DFT results

Within hybrid DFT (HSE06), MgHfPtZn (P42/mmc) is found to have a volume of 17 Å³ per atom.
Within DFT (LDA), BiIn₂LiSe₂ (I4̄m2) is found to have a volume of 29 Å³ per atom.
Au₂ScSi₂Y (P3m1) (12 GPa) was studied in DFT-PBEsol, where its volume equals 17 Å³ per atom.
Ca₂O₈Ru₃ (C2/m) was studied in DFT-PBEsol, where its lattice constant a equals 11.18 Å, its lattice constant b equals 5.647 Å, its lattice constant c equals 5.364 Å, its density equals 5.389 g/cm³, its mean distance to the nearest neighbour equals 2.017 Å and its β of the conventional cell equals 111.5 °.
Within PET-MAD-S 1.6 (machine-learned potential), As₃GeV₁₂ (Fm3̄) is found to have a volume of 13 Å³ per atom.
Within HSE06+D3(BJ), C₁₆H₁₆N₂Se₄ (P1̄) is found to have a theoretical band gap of 1.9 eV.
C₁₈H₁₀Cl₂ (P1̄) (3 GPa) was studied in rVV10, where its theoretical smallest direct gap equals 0.955 eV.
Within hybrid DFT (HSE06), Pt₂ScZn (P4/mmm) (remark: doubtful: it includes the strain energy of another functional's geometry) is found to have a formation energy of -1.1 eV per atom.